We ran DFT-r2SCAN on a complex of F on the N site and Zn on the Ga site in GaN (charge +1, atom: N with 3 Ga at 1.91 to 1.93 Å and 1 Zn at 1.95 Å, 1.9 Å from the defect) and found that its ground-state partial charge on nitrogen from Bader analysis is -1.59 e and its shift in the QTAIM atomic charge of N from its value in the defect-free crystal is 0.02 e.
When a complex of Sc on the Al site and Zr on the Al site in AlN (charge +1) is calculated with DFT-r2SCAN, the Bader charge on a single N atom at 1.3 Å from the defect centre is -2.05 e, the Bader charge on a single N atom at 2.0 Å from the defect centre is -2.25 e, the Bader charge on a single N atom at 2.6 Å from the defect centre is -2.19 e, the Bader charge on a single N atom at 2.7 Å from the defect centre is -2.19 e, the Bader charge on a single Al atom at 2.7 Å from the defect centre is 2.40 e and the Bader charge on a single Al atom at 2.8 Å from the defect centre is 2.40 e.